Simulation summary

Compound; Space group; Theory; Result
Ba2Yb(BO3)2Cl; P21/m; r2SCAN meta-GGA; "Yb spin moment magnitude (with SOC) 0.86 μ_B; spin contribution to the total magnetic moment with SOC 0.92 μB per formula unit"
Ca2EuSbO6; Pc; r2SCAN meta-GGA; "Eu spin moment magnitude (with SOC) 5.93 μ_B; spin contribution to the total magnetic moment with SOC 5.98 μB per formula unit"
Ge₃IrMn₂Sc₃; Amm2, orthorhombic; r2SCAN meta-GGA; Mn spin moment magnitude (with SOC) 3.58 μ_B
Na₄PaSc₃Se₈; R-3m, rhombohedral; r2SCAN meta-GGA; "Pa spin moment magnitude (with SOC) 0.97 μ_B; spin contribution to the total magnetic moment with SOC 0.00 μB per formula unit"
FrCoVF6; C2/m; r2SCAN+U; "Co spin moment magnitude (with SOC) 2.63 μ_B; V spin moment magnitude (with SOC) 1.52 μ_B; spin contribution to the total magnetic moment with SOC 1.00 μB per formula unit"
CuI₆U; C2, monoclinic; r2SCAN+U+rVV10; U spin moment magnitude (with SOC) 1.32 μ_B
FeIr₂Pd; R3m, rhombohedral; r2SCAN meta-GGA; Fe spin moment magnitude (with SOC) 3.01 μ_B
I₇NpRb₄; C2/m, monoclinic; r2SCAN+U; "Np spin moment magnitude (with SOC) 3.73 μ_B; spin contribution to the total magnetic moment with SOC 3.89 μB per formula unit"